Simulation summary

Within HSE06+D3, a two-dimensional (2D) nanosheet of NbTeSeI2 in #12 (layer count 1) is found to have an average nearest-neighbour interatomic distance of 2.694 Å, a geometric thickness (center to center of the outermost atoms) of 4.779 Å, a lattice parameter a of 7.149 Å and a unit-cell edge length b of 12.25 Å.
The (010) surface of Hg2Zn2STe3 in Cm (8.7 Å film) was studied in DFT-HSE06, where its average nearest-neighbour interatomic distance equals 2.521 Å, its extent of the slab's atomic coordinates along the surface normal equals 7.448 Å and its minimum atomic pair distance r_min equals 2.269 Å.
The (001) face of Ag2PO4 in #70 (d_slab = 14.8 Å) was studied in DFT-PBEsol, where its average nearest-neighbour interatomic distance equals 1.714 Å, its extent of the slab's atomic coordinates along the surface normal equals 13.84 Å and its minimum atomic pair distance r_min equals 1.539 Å.
The (11-20) surface of TiNb2N3 in P-6m2 (8.7 Å film) was studied in DFT-r2SCAN, where its average nearest-neighbour interatomic distance equals 2.102 Å, its extent of the slab's atomic coordinates along the surface normal equals 7.194 Å and its minimum atomic pair distance r_min equals 1.955 Å.
Within DFT-r2SCAN, ordered Hf0.5Zr0.5O2 in #88 (remark: doubtful: two programs disagree under PBEsol) is found to have an average nearest-neighbour interatomic distance of 2.052 Å, a mean nearest-neighbour (NN) distance of hafnium for a coordination number of 4 of 2.046 Å and a mean nearest-neighbour (NN) distance of zirconium for a coordination number of 4 of 2.082 Å.
The (0001) face of Pd3AuSn2Sb6 (palladium gold tin antimonide) in #148 (d_slab = 3.8 Å) was studied in DFT-r2SCAN, where its average nearest-neighbour interatomic distance equals 2.809 Å, its extent of the slab's atomic coordinates along the surface normal equals 2.115 Å and its minimum atomic pair distance r_min equals 2.780 Å.
The (101) face of intermetallic PdAuIn4 in #123 (d_slab = 7.4 Å) was studied in DFT-r2SCAN, where its average nearest-neighbour interatomic distance equals 2.779 Å, its extent of the slab's atomic coordinates along the surface normal equals 5.731 Å and its minimum atomic pair distance r_min equals 2.757 Å.
Within DFT-r2SCAN, the (11-20) face of intermetallic VWAl in #156 (d_slab = 6.5 Å) is found to have an average nearest-neighbour interatomic distance of 2.564 Å, an extent of the slab's atomic coordinates along the surface normal of 4.397 Å and a minimum atomic pair distance r_min of 2.493 Å.
Within DFT-r2SCAN, the (101) face of intermetallic Nb5Al3 in #140 (d_slab = 6.8 Å) is found to have an average nearest-neighbour interatomic distance of 2.722 Å, an extent of the slab's atomic coordinates along the surface normal of 4.916 Å and a minimum atomic pair distance r_min of 2.657 Å.
A (111)-cut slab of intermetallic Ir3Rh (thickness of about 9 Å, with substitution of the outermost Rh by Zr) was studied in DFT-PBEsol, where its average nearest-neighbour interatomic distance equals 2.637 Å, its geometric thickness (center to center of the outermost atoms) equals 7.108 Å and its first-neighbor distance from a substitutional site to the film's host atoms equals 2.714 Å.
The (010) face of intermetallic Zr2CoGa in #11 (d_slab = 7.5 Å) was studied in DFT-r2SCAN, where its average nearest-neighbour interatomic distance equals 2.471 Å, its extent of the slab's atomic coordinates along the surface normal equals 6.063 Å and its minimum atomic pair distance r_min equals 2.407 Å.
The (010) surface of Zr2Ti3RuN6 in C2/m (13.8 Å film) was studied in DFT-r2SCAN, where its average nearest-neighbour interatomic distance equals 2.102 Å, its extent of the slab's atomic coordinates along the surface normal equals 12.22 Å and its minimum atomic pair distance r_min equals 1.971 Å.
Within DFT-r2SCAN, the (010) face of In2F3 (indium fluoride) in #12 (d_slab = 8.6 Å) is found to have an average nearest-neighbour interatomic distance of 2.176 Å, an extent of the slab's atomic coordinates along the surface normal of 7.158 Å and a minimum atomic pair distance r_min of 2.086 Å.
The (001) surface of ScSeS in C2/m (5.0 Å film) was studied in DFT-HSE06, where its average nearest-neighbour interatomic distance equals 2.431 Å, its extent of the slab's atomic coordinates along the surface normal equals 2.892 Å and its minimum atomic pair distance r_min equals 2.393 Å.
Within DFT-r2SCAN, the (110) face of intermetallic TaPd5Zn4 in #123 (d_slab = 8.0 Å) is found to have an average nearest-neighbour interatomic distance of 2.624 Å, an extent of the slab's atomic coordinates along the surface normal of 6.256 Å and a minimum atomic pair distance r_min of 2.578 Å.
Within DFT-r2SCAN, the (100) face of intermetallic Co7Cu in #44 (d_slab = 4.9 Å) is found to have an average nearest-neighbour interatomic distance of 2.380 Å, an extent of the slab's atomic coordinates along the surface normal of 3.729 Å and a minimum atomic pair distance r_min of 2.352 Å.